DFT results

Within DFT (PBEsol), the (10-10) surface of Sr2Ag6In (P-3m1) (15.9 Å film) (remark: doubtful) is found to have a density of states within about 0.2 eV of the Fermi energy of 0.349 states/eV per atom.